formula & space group & case & theory & remark & result & experiment \\
\hline
zinc-blende AlAs & F-43m & - & HSE06 (as a correction to r²SCAN forces) & - & unit cell dimension a 5.676 Å & a = 5.661 Å (zincblende, 298 K) \\
gas-phase dissociative electron attachment e⁻ + ScMe → Sc + CH3⁻ & - & - & r²SCAN-D4//ωB97X-D3(BJ) & not checked against measurements & thermochemical onset at 0 K 2.59 eV & - \\
an isolated pair of neutral Cu and Re atoms & - & lowest electronic state found, spin-unrestricted & scalar-relativistic PBE0 & unlike r2SCAN's & number of unpaired electrons (n_α − n_β) at r = 1.2 Å 2 & - \\
Σ3 [1-10] (774)/(558) asymmetrical tilt grain boundary in bcc tungsten & - & - & r²SCAN & - & radius of the largest sphere that contains no nucleus 2.17 Å & - \\
gaseous ClO3F & - & name: fluorotrioxochlorine & ωB97X-D3(BJ) & - & distance from the chlorine centre to a ligand oxygen atom 1.400 Å; chlorine–fluorine distance 1.607 Å; θ(F–Cl–O) 102 degrees; O–Cl–O angle 116 degrees & - \\
reaction W(CO)5(N2)(g) + e⁻ → W(CO)5(g) + N2⁺(g) + 2e⁻ & - & - & PBE0-D3(BJ)//ωB97X-D3(BJ) & not checked against measurements & thermochemical onset at 0 K 16.81 eV & - \\
polar orthorhombic (Pca21) Hf0.5Zr0.5O2 with Ge on 6.25% of the cation sites & - & (111) film at 0% biaxial strain, one quasi-random Hf15Zr15Ge2O64 cell & r²SCAN+rVV10 & - & mass density 8.105 g cm⁻³; effective polar optical phonon frequency 297 1/cm & - \\
Σ39 (111) twist grain boundary in diamond-cubic Si & - & - & r²SCAN & - & smallest Si-Si interatomic spacing 2.30 Å & - \\
Si substituting for Co at the coincidence interface of Si-terminated CoSi2(111) with N-terminated wurtzite AlN(000-1) & - & antisite substitution for Co at a distance of 2.0 Å from the interface plane, one antisite per 1.10 nm², 9:13 surface-cell coincidence, 13.9° rotation, strain on AlN 0.7% and 0.7% & r²SCAN & not checked against measurements; an idealized interface, with no sites tried inside the AlN & segregation energy from substitutional solution in the CoSi2 bulk (negative when the solute is bound) 0.46 eV & - \\
hafnon (HfO4Si) & - & V_{Hf}-V_{O} complex, charge -3, spin 1/2, about Cs symmetry, nucleus: Si with 3 O at 1.63 Å, with the most spin & DD-PBE0 on HSE06 geometries & - & atomic spin population (Voronoi partitioning) 0.623 electrons & - \\
amorphous Si3N4 & - & one Ar atom, at one cell's lowest site, centred 2.36 Å from the nearest atom of the undisturbed glass, closest contact Ar to N 2.57 Å & PBE0-D3(BJ) on r²SCAN+rVV10 geometries & not checked against measurements; a learned potential made the glass & binding energy of the dissolved species in the host (free gas as zero, negative if bound) 1.31 eV & - \\
process e⁻ + WO(OH) → WO⁻ + OH (DEA, gas phase) & - & - & B2GP-PLYP-D3(BJ)//ωB97X-D3(BJ) & not checked against measurements & thermochemical onset at 0 K 3.98 eV & - \\
hydroxylated monoclinic HfO2(-111), with 2.3 terminal OH and 2.3 bridging OH per nm² & - & C atom (bonded to 3 H and Ga; C-Ga 1.97 Å) of intact adsorbed GaMe3, coverage 0.76 per nm² & r²SCAN on r²SCAN+rVV10 geometries & - & atoms-in-molecules (AIM) charge on C in the ground state -0.39 e; final-state Bader charge of C, including the core-hole charge -1.21 e; Bader electrons gained by the adsorbate upon core-hole creation (overestimates the charge transfer) 0.11 & - \\
180°-twisted WS2-on-MoS2 bilayer with eclipsed cations and staggered anions (AbA CbC) & - & sites lettered from the bottom, anions in capitals, strained to a common lattice, in an applied vertical field D/ε0, positive upward, atoms held fixed, steps are vacuum above minus below, without the applied field's own drop & r²SCAN+rVV10 & not checked against measurements & electrostatic potential jump at a displacement field of 2 V/nm 2070.2 mV & - \\
the reaction Rh(CH3CH(CH2)CH3)(CO)2* → Rh(CO)2* + CH3CH(CH2)CH3* on Al/Rh-terminated RhAl(110) & - & - & optB88-vdW//rev-vdW-DF2 & the same calculation in rev-vdW-DF2 missed its lab check & E_a from the adsorbed reactant 0.61 eV & - \\
AsGa & - & point defect Cr_{Ga}, charge state -1, 4 unpaired electrons, free-carrier scattering neglected, defect concentration 1 × 10²⁰ cm⁻³ & r²SCAN + T-matrix and Boltzmann transport & this method missed its lab check on dopants that give free carriers; the defect's scattering is probably a little low; leaves out scattering by the defect's spin or reorientation; rough, as its electronic state depends on the k-points; sensitive to a small gap between the defect's levels & κ_L at 200 K 20.8 W/(m·K); κ_L at 400 K 13.0 W/(m·K); κ_L at 600 K 9.47 W/(m·K) & - \\